BiSb3O4Br4 [Amm2] | r2SCAN+rVV10 | vacuum potential step across an isolated monolayer: 0.34 eV